Simulation summary

- 4H-carborundum, carbon monovacancy (V_C), 4H polytype, hexagonal (h) C site, charge +2, no free-carrier scattering, averaged over directions: HSE06 (partly with r2SCAN force constants) + T-matrix and Boltzmann transport (remark: the same calculation in r2SCAN missed its lab check on dopants that give free carriers; the defect's scattering is probably a little low; from a small supercell, whose images affect the defect strongly; a lower structure may have been missed; this charge state may not be the stable one) n$_{defect}$ for a 10% reduction in κ$_L$ at room temperature 2.4e+18 cm⁻³, n$_{defect}$ for a 50% reduction in κ$_L$ at room temperature 5.2e+19 cm⁻³
- cubic diamond (carbon), Mn at an interstitial site, charge +1, no free-carrier scattering: HSE06 (partly with r2SCAN force constants) + T-matrix and Boltzmann transport (remark: the same calculation in r2SCAN missed its lab check on dopants that give free carriers; from a small supercell, whose images affect the defect strongly) n$_{defect}$ for a 10% reduction in κ$_L$ at room temperature 6.2e+17 cm⁻³, n$_{defect}$ for a 50% reduction in κ$_L$ at room temperature 8.4e+18 cm⁻³